{"compound": "Au2Ag7Sn3", "space_group": "Amm2", "method": "PBE", "mean atomic volume [Å3/atom]": 20}